| Crystal | Symmetry | Theory | Second-order elastic constant C$_{44}$ [GPa] | ν$_{VRH}$ | Longitudinal sound speed in the polycrystalline material [km s⁻¹] | Transverse acoustic velocity v$_{T}$ in polycrystalline form [km s⁻¹] | Θ$_{D}$ (elastic) [K] |
|---|---|---|---|---|---|---|---|
| Hg$_{2}$MgSeTe$_{2}$ | P3m1, no. 156 | revPBE+D3 | 8.72 | 0.406 | 2.970 | 1.183 | 125.3 |